Within ωB97X-D3(BJ), gaseous CFClI⁺ (singlet, cation of: chlorofluoroiodomethyl radical) is found to have a Hirshfeld charge on the C atom of 0.19 e, a Hirshfeld charge on the F atom of 0.07 e, a Hirshfeld charge on the Cl atom of 0.28 e and a Hirshfeld charge on the I atom of 0.46 e. gaseous CHI2⁺ (singlet, cation of: diiodomethyl radical) was studied in ωB97X-D3(BJ), where its Hirshfeld charge on the C atom equals 0.01 e, its Hirshfeld charge on the H atom equals 0.12 e and its Hirshfeld charge on each I atom equals 0.44 e. Within ωB97X-D3(BJ), gaseous CH2Cl⁺ (singlet, cation of: chloromethyl radical) is found to have a Hirshfeld charge on the C atom of 0.27 e, a Hirshfeld charge on each H atom of 0.16 e and a Hirshfeld charge on the Cl atom of 0.42 e. Within ωB97X-D3(BJ), gaseous CClBr (name: bromochloromethylene) is found to have a Hirshfeld charge on the C atom of -0.08 e, a Hirshfeld charge on the Cl atom of 0.05 e and a Hirshfeld charge on the Br atom of 0.03 e. Within ωB97X-D3(BJ), gaseous CH2I2⁺ (doublet, rearranged, cation of: diiodomethane) is found to have a Hirshfeld charge on the C atom of -0.06 e, a Hirshfeld charge on each H atom of 0.10 e, a Hirshfeld charge on each I atom of 0.43 e, a Hirshfeld spin population on the C atom of 0.02, a Hirshfeld spin population on each H atom of 0.00 and a Hirshfeld spin population on each I atom of 0.49.